Computed values

PBEsol ΔSCF on r2SCAN+rVV10 geometries run on a-InGaZnO4 functionalized with OH at 6.9 groups/nm², surface Ga atom (bonded to 4 O, and to N of the adsorbate; 2.3 Å below the adsorbate-free surface's top heavy atom) beside intact adsorbed HNMe2, coverage 0.86 per nm² (remark: its lab check passed, but had no case like this; one small patch, and a learned potential made the glass; the surface is metastable, as it has a lower form) finished: XPS chemical shift of Ga 2p3/2 from the substrate component = 0.45 eV